{"formula": "single C-for-Si substitution in the terminating Si plane of NiSi2(111)", "case": "C relaxes off the site", "xc": "RPBE on rescaled rev-vdW-DF2 geometries", "remark": "the same calculation in rev-vdW-DF2 missed its lab check on pure metals", "C-on-Si formation energy E_form (chemical potentials: gas-phase CH4 − 2 H2 for C, elemental solid for Si) [eV]": 4.55}
{"formula": "substitutional N at a site 2.2 Å below the W(110) surface", "case": "N relaxes off the site", "xc": "BEEF-vdW on rescaled rev-vdW-DF2 geometries", "remark": "the same calculation in rev-vdW-DF2 missed its lab check on pure metals", "E_subst for N replacing W, with μ(N) = E(NH3, gas) − (3/2)E(H2, gas) and μ(W) = E(solid W) per atom [eV]": 2.91, "segregation energy relative to the equivalent site 4.4 Å below the surface (negative if this site is favored) [eV]": -0.31}